Computed values

compound	space group	case	functional	n(193 nm, HSE06)	HSE06 birefringence at 193 nm
ordered Mg0.5Zn0.5O	Pna2_1	wavelength: 193	HSE06 hybrid DFT	1.86	0.022
rutile-type iron(II) fluoride	-	wavelength: 193	HSE06 hybrid DFT	1.71	0.074
ordered Cd0.75Zn0.25Se	I-42m	wavelength: 193	HSE06 hybrid DFT	2.59	0.009
Mn3Tl2F8	R-3m	wavelength: 193	HSE06 hybrid DFT	1.81	0.209